{"formula": "amorphous mixed oxide of indium, gallium and zinc in the atomic proportions 1:3:2", "case": "In atom (bonded to 5 O; 3.00 Å from the defect) at interstitial H (charge -1; as a hydroxyl; nearest metals Ga at 2.4 Å, Zn at 2.6 Å, In at 3.0 Å, Ga at 3.1 Å and Zn at 3.3 Å)", "xc": "r2SCAN meta-GGA", "remark": "such values missed their lab check, which had only other elements; a learned potential made the glass; metals trap two of the electrons, and in HSE06 such forms are almost never as stable as charge +1; includes a lasting rearrangement of the glass", "C_Q(¹¹⁵In) [MHz]": -344, "asymmetry parameter of the nuclear quadrupole interaction": 0.58}
{"formula": "Al₃Zr (zirconium trialuminide)", "sg": "Pm3̄m", "case": "Al self-interstitial, non-split, open-site interstitial, lowest E_f of those found", "xc": "RPBE + dilute-defect thermodynamics", "remark": "not checked against measurements", "effective formation energy at 300 °C in the stoichiometric crystal [eV]": 3.31, "effective defect formation energy E_f,eff from the local Arrhenius slope of concentration at 300 °C, off-stoichiometric with 0.2 at.% excess Al [eV]": 3.12, "effective defect formation energy E_f,eff from the local Arrhenius slope of concentration at 300 °C, off-stoichiometric with 0.2 at.% excess Zr [eV]": 3.50}
{"formula": "freestanding (100)-oriented HfO₂ thin film 6 cation layers thick, cut from the ferroelectric orthorhombic Pca2_1 phase", "case": "polar axis ∥ c, surface O-to-Cl exchange (2 Cl per O) at a coverage of 1 exchanged O per 25 Å² on each face", "xc": "LDA on r2SCAN+rVV10 geometries", "remark": "not checked against measurements", "specific surface energy (mean of both faces, relative to the crystal and free HCl and H2O at 0 K) [J/m^2]": 1.07, "excess energy over the bulk monoclinic (P21/c) polymorph and free HCl and H₂O molecules at 0 K [meV per cation]": 329.5, "relative energy of the parent bulk polymorph, referenced to bulk monoclinic P21/c [meV per cation]": 48.6, "ΔE per O → 2 Cl exchange vs. the bare slab (HCl in, H₂O out, negative if favorable) [eV]": -1.330, "absolute vacuum-level difference between the two surfaces [eV]": 0.00}
{"formula": "amorphous In-Zn-O with In:Zn = 1:1", "case": "In atom (neighbours O at 2.03, 2.07, 2.10, 2.22 and 2.35 Å; H at 2.42 Å; nearest metal Zn at 3.18 Å; 2.42 Å from the defect) at interstitial H (charge 0; as H on metal; nearest metals Zn at 1.6 Å, Zn at 1.9 Å, In at 2.4 Å, Zn at 3.1 Å and Zn at 3.2 Å)", "xc": "HSE06 on r2SCAN geometries", "remark": "a learned potential made the glass; the structure isn't a minimum in HSE06; this method's Ga and In couplings were 30 to 70% too small in two measured radicals; the isotropic part lacks core polarization; this form is never the stable one in HSE06", "a_iso(¹¹⁵In) [MHz]": -100, "principal ¹¹⁵In hyperfine coupling constant of least magnitude [MHz]": -96.0, "intermediate-magnitude principal value of the ¹¹⁵In hyperfine tensor [MHz]": -100, "principal hyperfine parameter Aii of ¹¹⁵In (largest in magnitude) [MHz]": -104}
{"formula": "the reaction Ti(N(CH3)2)2(NH)* → Ti(N(CH3)2)(NH)* + N(CH3)2* on N/Ti-terminated TiN(100)", "xc": "harmonic transition-state theory on optB88-vdW//rev-vdW-DF2", "remark": "the same calculation in rev-vdW-DF2 missed its lab check on barriers", "log10 of the forward rate coefficient in s⁻¹ at 200 °C": -6.3, "log10 of the forward rate coefficient in s⁻¹ at 300 °C": -3.0, "log10 of the forward rate coefficient in s⁻¹ at 400 °C": -0.6, "log10 of the backward rate constant in site⁻¹ s⁻¹ at 300 °C and unit coverages": 6.9}
{"formula": "clean Si(001)-2×1, strained by −3.0% in its plane, with its top layer of Sb", "case": "reaction 2 Sb (top layer) → Sb2(g) + a dimer vacancy (desorption of a group V dimer) at the two atoms of one dimer (bare Sb and bare Sb), 2.22 nm² supercell", "xc": "HSE06-D3(BJ)//r2SCAN+rVV10", "remark": "not checked against measurements; for the first to leave a perfect terrace", "ΔE‡ [eV]": 3.44, "energy barrier of the reverse surface reaction, from adsorbed products [eV]": 0.13, "overall energy barrier including desorption (largest rise from any state to a later one) [eV]": 4.65}
{"formula": "otherwise H-covered Si(001)-2×1", "case": "reaction SiCl2(g) → SiCl2* (addition to dangling bonds; the Si atom bridges the two sites) at the two atoms of one dimer (bare Ge and bare Ge), 2.36 nm² cell", "xc": "r2SCAN+rVV10", "remark": "not checked against measurements", "E_rxn (product vs. separated reactants) [eV]": -2.49}
{"formula": "Al(CH₃)₂* + TiBr₄* -> Al(CH₃)₂Br* + TiBr₃* on Al-terminated Al₃Ti (110)", "xc": "harmonic transition-state theory on rev-vdW-DF2", "remark": "this method missed its lab check on barriers; an adsorbate has partly split; the program warned about an electronic state; further bonds break past the saddle", "log10 of the backward rate constant in site⁻¹ s⁻¹ at 300 °C and unit coverages": 10.8}